{"compound": "Ru", "space_group": "P63/mmc", "system": "Cl-H pair (Cl off-centre on a vacant Ru site and interstitial H), 96-site supercell, 3.47 Å apart, sharing no host neighbours, Cl beside 3 Ru, H beside 6 Ru", "method": "DFT (r2SCAN)", "relaxation volume difference ΔΩ_rel (pair minus sum of isolated defects) [Å^3]": -0.1, "maximum host-atom displacement [Å]": 0.08, "partial charge on chlorine from Bader analysis [e]": -0.47, "d_min(Cl-Ru) [Å]": 2.30, "displacement of Cl from the ideal lattice site [Å]": 0.55, "partial charge on hydrogen from Bader analysis [e]": -0.21}
{"compound": "Mo", "space_group": "Im3̄m", "system": "interstitial C paired with interstitial H, supercell of 108 sites, d(C–H) = 2.05 Å, 3 host neighbors in common, CN(C–Mo) = 6, CN(H–Mo) = 4", "method": "DFT (r2SCAN)", "relaxation volume difference ΔΩ_rel (pair minus sum of isolated defects) [Å^3]": -0.2, "maximum host-atom displacement [Å]": 0.39, "partial charge on carbon from Bader analysis [e]": -1.45, "d_min(C-Mo) [Å]": 1.95, "partial charge on hydrogen from Bader analysis [e]": -0.47, "d_min(H-Mo) [Å]": 1.75}
{"compound": "CuAl2", "space_group": "I4/mcm", "system": "Si-C pair (Si on Cu's site and interstitial C), θ phase structure, 96-site supercell, 5.62 Å apart, sharing no host neighbours, C beside 4 Al", "method": "DFT (r2SCAN)", "relaxation volume difference ΔΩ_rel (pair minus sum of isolated defects) [Å^3]": 0.0, "maximum host-atom displacement [Å]": 0.18, "partial charge on silicon from Bader analysis [e]": -2.07, "d_min(Si-Cu) [Å]": 2.34, "displacement of Si from the ideal lattice site [Å]": 0.01, "partial charge on carbon from Bader analysis [e]": -2.61}